{"compound": "LiY2TlO", "space_group": "P4/mmm, No. 123", "method": "the RPA on the bulk modulus (on r2SCAN's orbitals)", "RPA bulk modulus [GPa]": 82.5}
{"compound": "Bi2Cu5B4O14", "space_group": "P-1", "method": "r2SCAN+U", "mean atomic volume [Å³ per atom]": 11.9}
{"compound": "AgMg2InSe4", "space_group": "Pmn21, No. 31", "method": "r2SCAN+rVV10", "mean atomic volume [Å³ per atom]": 26.8}
{"compound": "BaLaMgRuO6", "space_group": "I-4, No. 82", "method": "r²SCAN", "density ρ [g/cm3]": 6.53, "E_compound − E_competing phases [meV/atom]": 14, "cohesive energy per atom [eV/atom]": 5.76}
{"compound": "strontium thioaluminate", "space_group": "Cccm, No. 66", "method": "diffusion Monte Carlo on cohesion (with LDA's fixed nodes, against r2SCAN)", "DMC correction to the cohesive energy [eV/atom]": -0.03}
{"compound": "YbPdSn2", "space_group": "Cmcm, No. 63", "method": "r²SCAN", "bulk modulus B_0 [GPa]": 75}
{"compound": "Sr2BeO3", "space_group": "C2/c, No. 15", "method": "r²SCAN", "shear elastic modulus [GPa]": 45, "elastic modulus (E) [GPa]": 114}
{"compound": "Zn3Ga", "space_group": "Pm-3m, No. 221", "method": "r²SCAN", "mean atomic volume [Å³ per atom]": 15.1}
{"compound": "Fe5CoAl6", "space_group": "P2/m", "method": "r2SCAN+DMFT at 600 K with a fixed double counting", "smaller of the magnetic-ion shares of the valence and conduction band edge states in DMFT, taken as 0 when no gap exists or a wide band sets it [%]": 0.00}
{"compound": "stannite Cu2ZnGeSe4", "space_group": "I-42m", "system": "(112) surface", "method": "r²SCAN", "specific surface energy [J m-2]": 0.47}
{"compound": "YSc2Al", "space_group": "Immm", "method": "r²SCAN", "bulk modulus B_0 [GPa]": 61}
{"compound": "strontium gallium tantalate", "space_group": "I4/m, No. 87", "method": "HSE", "calculated VBM–CBM gap [eV]": 5.70}
{"compound": "MgPd2Sn2", "space_group": "P-3m1", "method": "r²SCAN", "mean atomic volume [Å³ per atom]": 19.7}
{"compound": "MgAu2SnS4", "space_group": "P2, No. 3", "method": "r²SCAN", "shear elastic modulus [GPa]": 12, "elastic modulus (E) [GPa]": 31}
{"compound": "kesterite Cu2ZnSiTe4", "method": "r²SCAN", "ΔH_f [eV/atom]": -0.23}
{"compound": "rutile (titanium dioxide)", "system": "(1 1 0) face", "method": "r2SCAN+U+rVV10", "specific surface energy [J m-2]": 1.07, "experiment": "TiO2 (rutile, P42/mnm): mean surface energy 2.2 J/m² (anhydrous surface)"}
{"compound": "CuFeO3", "space_group": "Pmma, No. 51", "method": "r2SCAN+U", "total magnetic moment per atom [μ_B/atom]": 0.00}
{"compound": "HfAsTe", "space_group": "Immm, No. 71", "method": "r2SCAN+D4", "bulk modulus B_0 [GPa]": 91}
{"compound": "Mg2Si5N8", "space_group": "Pmn21", "method": "r²SCAN", "total magnetic moment per atom [μ_B/atom]": 0.00}
{"compound": "wolframite-type indium vanadate", "space_group": "P2/c, No. 13", "method": "r²SCAN", "density ρ [g/cm3]": 5.79, "E_compound − E_competing phases [meV/atom]": 57, "cohesive energy per atom [eV/atom]": 5.30, "experiment": "InVO4 (phase not stated): density 4.61 g/cm³ (crystalline phase)"}
{"compound": "Cu2CdGeTe2S2", "space_group": "C2", "method": "HSE", "ΔH_f [eV/atom]": -0.39}
{"compound": "AgFe(SeO4)2", "space_group": "C2/m, No. 12", "system": "(0 0 1) face", "method": "r2SCAN+U", "remark": "may be polar", "specific surface energy [J m-2]": 0.78}
{"compound": "chalcopyrite BeSiAs2", "method": "r2SCAN0", "calculated VBM–CBM gap [eV]": 2.44}
{"compound": "HfZrO4", "space_group": "P21", "method": "G0W0 with the Bethe-Salpeter equation (from r2SCAN)", "remark": "estimated for the indirect exciton, with the direct one at 5.67 eV", "calculated optical energy gap from BSE on top of G0W0 [eV]": 5.47}